Calculated properties

formula	space group	case	theory	remark	result
two-step (AB) thermal ALD of W on single-crystal W(110), A = WCl6, B = CH3CH2OH	-	doses: 10 Pa for 2 s then 100 Pa for 10 s, with 5 s purges	a mean-field microkinetic model on r2SCAN+rVV10//rev-vdW-DF2 (worse than guessing on published processes)	this model missed its lab check; no growth of W, with solid WCl3 favoured; that may be false, as this functional puts deposition too far uphill	net W deposition per ALD cycle at 200 °C 0.00 atoms/nm²
the aqueous equilibrium [MoO4]²⁻ + H3PO4 ⇌ [MoO3(HPO4)]²⁻ + H2O	-	ligand, in any protonation state: phosphate	ωB97M-V/C-PCM//B3LYP-D4 with no outer waters	not checked against measurements, and ωB97M-V/SMD's mean absolute error on binding constants is 9.3 log units	log K at 25 °C 11.5
clean amorphous Al2O3 surface	-	S atom (in C2H5S; bonded to C, and to Al of the surface) of reacted EtSH (split into C2H5S (on Al) and H (on O)), coverage = 0.90/nm2	r2SCAN ΔSCF on r2SCAN+rVV10 geometries	its lab check passed, but had no case like this; one small patch, and a learned potential made the glass; other products may be lower	S 2p3/2 core ionization energy (relative to the vacuum level of the surface with no adsorbate, calibrated using one experimental peak) 166.98 eV
interstitial H near the HfO2/GaN(0001) interface	-	a-HfO2/GaN(0001) (Ga face) interface 1, 3.9 Å into the a-HfO2, 1 O bonded at q = +1, 3 Hf bonded at q = -1	r²SCAN	one site in one model; shallow levels aren't counted; includes a wider rearrangement of the stack	stable charge from the valence band maximum to the conduction band minimum of GaN 1 e
wurtzite AlN	P63mc	Ga on Al's site next to a vacancy of N, net spin 1 μB at charge 0 and 0 μB at charge -1, in a metastable form at charge 0	HISS + one-dimensional multiphonon theory with HSE06 coupling	such values missed their lab check badly, and real capture can be far faster	electron trapping cross-section at 300 K, direct multiphonon mechanism, trap charge 0 before capture 6.4e-19 cm²
amorphous In-Ga-Zn oxide (In:Ga:Zn = 1:3:6)	-	O atom (bonded to 2 In and 2 Zn; 2.93 Å from the defect) at an O vacancy (charge +2; the missing O was bonded to 3 In and 1 Zn; nearest metals Zn at 2.4 Å, In at 2.4 Å, In at 2.5 Å, In at 2.7 Å and In at 2.9 Å)	r²SCAN	such values missed their lab check; a learned potential made the glass; includes a lasting rearrangement of the glass; the sign means little, as η is near 1	¹⁷O quadrupolar coupling constant C_Q -4.30 MHz; asymmetry η_Q of the quadrupole coupling tensor 0.94
surface reaction CH3OH(ads) → CH3O(ads) + H(ads) on Rh(111) precovered with 1.9 ethylcyclopentadienyl groups per nm²	-	in-plane cell area 1.57 nm²	r2SCAN+rVV10//rev-vdW-DF2	the same calculation in rev-vdW-DF2 missed its lab check on clean surfaces' barriers; the slab's lower magnetic state isn't used	E_TS − E_IS, with the adsorbed reactant as initial state 0.71 eV; reverse barrier height, E_b,rev, from products at infinite separation on the surface 0.96 eV
elementary step CH3CHCHC* + * → CH2CHCHC* + H* on Ni2Al3(10-11) with Al termination	-	-	harmonic transition-state theory on RPBE//rev-vdW-DF2	-	log10 of the forward rate coefficient in s⁻¹ at 200 °C -0.5; log10 of the forward rate coefficient in s⁻¹ at 300 °C 1.6; log10 of the forward rate coefficient in s⁻¹ at 400 °C 3.1; 300 °C reverse rate constant per site at unit coverages, log10(k/s⁻¹) 0.3
trigonal Ta2C (ditantalum carbide)	P-3m1, #164	interstitial N diffusion, top of the 3D migration barrier, 6-fold Ta-coordinated N, host C off-lattice	r²SCAN	-	d_min(N-Ta) 2.13 Å; N–vacancy distance (vacancy on the nearest ideal C site) 0.12 Å
gas-phase abstraction Al(CH3CH(CH3)O)(CH3)2 + NH2 → Al(CH3CH(CH2)O)(CH3)2 + NH3	-	-	CCSD(T)//ωB97X-D3(BJ)	-	enthalpy change from reactants to products at 298 K -16.7 kJ/mol
gaseous SiMe3(NHSiMe3)	-	name: hexamethyldisilazane (HMDS)	binary-encounter-Bethe (BEB) theory on G0W0 levels//ωB97X-D3(BJ)	this method missed its lab check	total electron-impact ionization cross section at the peak 28.8 Å²
reaction Co(EtCp)2* + H* → Co(EtCp)* + EtCpH* on Co/Si-terminated CoSi2(110)	-	EtCpH: 1-ethylcyclopentadiene	rev-vdW-DF2	this method puts whole depositions too far uphill	surface reaction energy ΔE, each adsorbate in its own cell -1.86 eV
reaction Al(dmap)I2* → AlI2* + dmap* on Al/Cu-terminated η2-CuAl(001) (axes b < c < a)	-	dmap: 1-dimethylamino-2-propoxide	RPBE//rev-vdW-DF2	this method puts whole depositions too far uphill	surface reaction energy ΔE, each adsorbate in its own cell 0.32 eV
InP(110) (clean surface)	-	surface In atom (bonded to 3 P, and to N of the adsorbate; 0.1 Å below the adsorbate-free surface's top heavy atom) beside the adsorbed product of the step Ti(NMe2)4 → Ti(NMe2)3* + NMe2*, coverage = 0.68/nm2	r2SCAN+rVV10	the product may have lower forms	shortest In–P bond length 2.54 Å; max. In-P bond distance 2.67 Å; d(In–N_ads) 2.09 Å
gaseous BMe2(AsH3)	-	name: (arsine)dimethylboron	binary-encounter-Bethe (BEB) theory on G0W0 levels//ωB97X-D3(BJ)	not checked against measurements	8 eV total electron ionisation (EI) cross-section 0.624 Å²; 10 eV total electron ionisation (EI) cross-section 1.14 Å²; 12 eV total electron ionisation (EI) cross-section 1.76 Å²; 15 eV total electron ionisation (EI) cross-section 3.45 Å²; 20 eV total electron ionisation (EI) cross-section 7.09 Å²; 30 eV total electron ionisation (EI) cross-section 11.8 Å²
O-precovered Ru(0001) (0.25 ML, hcp sites, 2×2)	-	O atom (bonded to C and Si, and to Ru of the surface; one of 2 alike) of intact adsorbed (3-aminopropyl)triethoxysilane, coverage = 0.57/nm2	r2SCAN ΔSCF on r2SCAN+rVV10 geometries	not checked against measurements	core-level O 1s binding-energy shift (relative to O bonded to C and Si in gaseous APTES, after adding the adsorbate-free surface's work function) 0.23 eV; initial-state part of the O 1s shift (relative to O bonded to C and Si in gaseous APTES, after adding the adsorbate-free surface's work function) 2.38 eV; final-state (screening) part of the O 1s shift (relative to O bonded to C and Si in gaseous APTES, after adding the adsorbate-free surface's work function) -2.15 eV